Compound & System & Method & min. d(Mo–Ni), adsorbate Mo to surface Ni [Å] & min. d(Cl–Al), adsorbate Cl to surface Al [Å] & Largest change in d(Mo–Cl) from the free to the adsorbed molecule [Å] \\
\hline
MoCl$_5$ adsorbed on the clean NiAl(110) surface & coverage 1.08 per nm², intact & r2SCAN+rVV10 & 2.61 & 2.30 & 0.266 \\